First-principles data

Within PBE, AuMnSb (space group I-4m2) is found to have a D_calc of 9.309 g/cm^3, an average nearest-neighbor distance of 2.787 Å, an a-axis length of 4.583 Å, a length of lattice vector c of 6.347 Å and a ⟨d_NN⟩ (Au site, 8-fold coordination) of 2.787 Å.
ordered SrBr₁.₅I₀.₅ (space group P6̄m2) (+2.25% equibiaxial strain in (101̄0), other strain components zero) was studied in LDA, where its harmonic average of the effective mass of holes over crystal directions equals 2.669 m_e and its mean biaxial stress (tension positive) equals 1.210 GPa.
NbMo (space group R3̄m) was studied in PBE, where its D_calc equals 9.053 g/cm^3, its average nearest-neighbor distance equals 2.740 Å, its a-axis length equals 3.109 Å, its length of lattice vector c equals 12.42 Å and its ⟨d_NN⟩ (Nb site, 12-fold coordination) equals 2.924 Å.
A sheet of FeS was studied in PBE, where its average DOS within approximately ±0.2 eV of the Fermi level equals 0.493 states/eV per atom.
Within CHGNet 0.3.0 (machine-learned potential), cinnabar-type cadmium(II) telluride (-3% biaxial strain parallel to (101̄0)) is found to have a ΔE vs. the undeformed cell of 6.199 meV/atom and a mean biaxial stress (tension positive) of -1.058 GPa.
Within PET-MAD-S 1.6 (machine-learned potential), ordered NbAs₀.₂₅P₀.₇₅ (space group Cm) is found to have a mean atomic volume of 16.4 Å³ per atom.
Within PET-OMat-S (machine-learned potential), CsBa₂PCl₂ (space group P6̄m2) is found to have an E_f of -1.78 eV/atom.
Experimentally, PbZrO3 (Pm-3m) has a density of 7.9826 g/cm³ (cubic perovskite, 520 K, X-ray density from lattice constant) and a = 4.161 Å (cubic perovskite, 520 K). cubic lead zirconium oxide was studied in PBEsol, where its D_calc equals 8.101 g/cm^3, its average nearest-neighbor distance equals 2.242 Å, its a-axis length equals 4.141 Å and its d_min(Pb–any atom) equals 2.928 Å.
Within HSE03, ZrPtS4 (space group P2/m) (-1.5% uniaxial strain along [010]) (remark: doubtful: it includes the strain energy of another functional's geometry) is found to have a ΔE vs. the undeformed cell of 3.533 meV/atom.
Within Tersoff (force field), ordered Ge₀.₁₂₅Si₀.₈₇₅ (space group P4̄3m) (-2.25% equibiaxial strain in (001), other strain components zero) is found to have a ΔE vs. the undeformed cell of 15.03 meV/atom and a mean biaxial stress (tension positive) of -5.406 GPa.
Within PBE, Pb₂Zn₃S₄Se (space group Imm2) is found to have a mean atomic volume of 26.7 Å³ per atom.
Within PET-MAD-S 1.6 (machine-learned potential), Ga₃Al₃N₅P (space group P3m1) is found to have a K_0 of 165 GPa.
ordered HfS₁.₅Se₀.₅ (space group P3m1) was studied in vdW-DF-C09 (remark: doubtful), where its average DOS within approximately ±0.2 eV of the Fermi level equals 0.139 states/eV per atom.
Within rigid-ion Morse (force field), β-quartz silicon dioxide is found to have a total energy with respect to the C2221 structure of -51.26 meV/atom.
Within optB88-vdW, a freestanding sheet of ordered PbS₀.₅Se₀.₅ (remark: doubtful) is found to have an ionisation energy of 4.56 eV.
Within PET-OMAD-S (machine-learned potential), In3GaNSb3 (space group Pmm2) is found to have a lowest optical phonon frequency at Γ (imaginary shown as negative) of 32.82 cm^-1.
Within PBEsol, Sr2HfSnO6 (space group I4/m) (remark: doubtful) is found to have a harmonic average of the effective mass of holes over crystal directions of 2.071 m_e.
Within LDA, NiZnSn₂ (space group P3̄m1) (pressurized to 7.5 GPa) is found to have a mean atomic volume of 16.9 Å³ per atom.
zinc-blende Sn₀.₅Ge₀.₅ (pressurized to 4.5 GPa) was studied in PBE, where its DOS at the Fermi level equals 0.016 states/eV per atom.
When unstrained Sc2O3 (Ia-3) is measured, the electronic permittivity is 3.96 (square of refractive index) and the refractive index is 1.994 (at 589 nm). Sc2O3 (space group R-3c) (+2% uniaxial strain along [0001], other dimensions held) was studied in PBEsol, where its lowest optical phonon frequency at Γ (imaginary shown as negative) equals 194.9 cm^-1, its ε_∞ (isotropic average) equals 4.820, its orientationally averaged refractive index in the long-wavelength limit equals 2.195 and its birefringence (n_e − n_o) equals -0.069.
Within SCAN, a freestanding sheet of Hf₂ZrSnSe₈ is found to have a work function of 5.97 eV.
Within PBE, calcium tungsten oxide (CaWO₄) (space group I4₁/a) (pressurized to 6 GPa) is found to have an electron effective mass of 3.50 m_e.
Within PBE+D3(BJ), Sb2STe2 (space group R3m) (-0.5% biaxial strain in the (0001) plane) is found to have an a-axis length of 4.123 Å, a length of lattice vector c of 28.84 Å, a D_calc of 6.226 g/cm^3, an average nearest-neighbor distance of 2.895 Å, a shortest bond length from Sb to its first coordination sphere of 2.725 Å and a longest Sb–X distance (X = first-shell neighbor) of 3.182 Å.
Within PBEsol, Ba3FeN3 (space group P63/m) (-3% biaxial strain in the (0001) plane) is found to have an a-axis length of 7.723 Å, a length of lattice vector c of 5.695 Å, a D_calc of 5.757 g/cm^3, an average nearest-neighbor distance of 2.163 Å, a shortest bond length from Fe to its first coordination sphere of 1.715 Å and a longest Fe–X distance (X = first-shell neighbor) of 1.715 Å.
trimagnesium diantimonide (Mg₃Sb₂) (space group P3̄m1) (+1% biaxial strain parallel to (112̄0)) was studied in MS2, where its ΔE vs. the undeformed cell equals 1.230 meV/atom and its mean biaxial stress (tension positive) equals 0.765 GPa.
Within GFN1-xTB (tight binding), SbB₇N₈ (space group Amm2) (remark: without LO-TO splitting) is found to have an ω_max(Γ) of 1542 cm^-1.
Within LDA, Pd2In3 (space group P-3m1) (on the lattice of Ni2In3) is found to have an average DOS within approximately ±0.2 eV of the Fermi level of 0.264 states/eV per atom.
Within MEAM (force field), FeCo₄Ni₃ (space group P3m1) (+3.6% [112̄0]/[11̄00] shear strain) is found to have a ΔE vs. the undeformed cell of 3.945 meV/atom and a shear stress of 3.164 GPa.
Within TPSS, zinc-blende lithium fluoride (remark: doubtful: it includes the strain energy of another functional's geometry) is found to have a ΔE relative to the B1 phase of 24.15 meV/atom.
Within PBEsol, Cd₃MnAs₂I₂ (space group P3m1) (spin-unpolarized) is found to have an average DOS within approximately ±0.4 eV of the Fermi level of 0.798 states/eV per atom and an energy referenced to the solution from a ferromagnetic initial guess of 1829 meV per Mn atom.
Within PBE, Mn₃Co₃Sn₂ (space group P4̄m2) is found to have a calculated electronic band gap of 0.00 eV.
InAl₃AsBi₃ (space group Cm) (+1.2% biaxial strain parallel to (001)) was studied in PBEsol, where its mean atomic volume equals 31.1 Å³ per atom.